Task: estimate the DFT (r2SCAN) result for the point defect Si_In in ordered In0.125Al0.875N (Cm, No. 8) (chemically ordered alloy).
Answer: Bader charge of the Si atom (defect charge +1) 3.15 e